Computed values

Calculations on Pt3S2Se4 [C2/m, No. 12] (biaxial ε_∥ = -2.4%, (001) plane) with optB88-vdW (remark: doubtful: it relaxed to a cell whose proportions differ from the given one's by over 8%) yield an E_strain of 12.71 meV atom⁻¹ and a mean biaxial stress (tension positive) of -3.984 GPa. Calculations on Na2MoO4 (sodium molybdenum oxide) [Fd-3m, No. 227] (biaxial ε_∥ = +1.5%, (111) plane) with GGA-PBE yield an E_strain of 1.486 meV atom⁻¹ and a mean biaxial stress (tension positive) of 1.311 GPa. With DFT-LDA, we obtain for PbSnO2 (lead tin oxide) [P4mm, No. 99] (biaxial ε_∥ = +3.6%, (001) plane) an E_strain of 20.51 meV atom⁻¹ and a mean biaxial stress (tension positive) of 5.048 GPa. With PET-OMat-S (machine-learned potential), we obtain for TaNbC (tantalum niobium carbide) [P2/m, No. 10] (biaxial ε_∥ = +1%, (001) plane) an E_strain of 3.545 meV atom⁻¹ and a mean biaxial stress (tension positive) of 3.996 GPa. With PET-OMat-S (machine-learned potential), we obtain for infinite-layer CaCoO2 [P4/mmm, No. 123] (uniaxial [100] strain of -1%) an E_strain of 0.299 meV atom⁻¹ and a uniaxial stress (+ tensile, − compressive) of -0.862 GPa. Calculations on Zn2InAl3O8 (zinc indium aluminum oxide) [Cm, No. 8] (under biaxial strain of -4.5% in the (010) plane, other dimensions fixed) with SevenNet-0 (machine-learned potential) yield an E_strain of 59.04 meV atom⁻¹ and a mean biaxial stress (tension positive) of -21.38 GPa. With DFT-LDA, we obtain for Pt2NiCu9 intermetallic [P4/mmm, No. 123] (biaxial ε_∥ = -3%, (110) plane) an E_strain of 20.67 meV atom⁻¹ and a mean biaxial stress (tension positive) of -9.716 GPa. Calculations on ordered In1.5Al0.5O3 [R3, No. 146] (biaxial ε_∥ = +2.4%, (0001) plane) with GGA-PBE yield an E_strain of 14.13 meV atom⁻¹ and a mean biaxial stress (tension positive) of 7.933 GPa.